Simulation summary

| Formula | System | Functional | Remark | SAM packing density with the lowest energy per adsorbate (3.63 vs 4.15 vs 4.84) [molecules/nm²] |
|---|---|---|---|---|
| bare Al(111) | ordered monolayer of the carboxylic acid C12H22O2 (R-COOH → RCOO* + ½ H2, R = undec-10-enyl) | rev-vdW-DF2 | this kind of calculation missed its lab check | 4.15 |